Computed values

Within HSE06-D3(BJ)//r2SCAN+rVV10 with a CCSD(T) cluster correction, the etch step (*C)3SiH + HF(g) → (*C)3SiF + H2(g) (HF replacing H) on 4H-SiC(0001) surface with each topmost Si atom terminated by one H atom (0.98 nm² cell) (remark: r2SCAN+rVV10 missed its lab check on barriers; on the hexagonally stacked one of this polytype's two terraces) is found to have an Ea (from the adsorbed state) of 1.76 eV, a transition state energy ETS referenced to the free reactants of 1.69 eV and a backward barrier from the surface-bound products of 3.00 eV.
Within rev-vdW-DF2//r2SCAN+rVV10, the reaction [C6H17N2Si]* + MoO2Cl2 → Cl* + [C6H17N2Si]MoO2Cl* at a full inhibitor layer of bis(dimethylamino)dimethylsilane (bound by SiMe2(NMe2)2 → SiC6H17N2* + ½ H2; 1.9 per nm²) on bare ruthenium(0001) (1.57 nm² cell) (remark: not checked against measurements; from a constrained structure, not a true saddle; the adsorbed precursor is ionized, so this holds only at about one per cell) is found to have an activation barrier relative to the adsorbed state of 1.07 eV.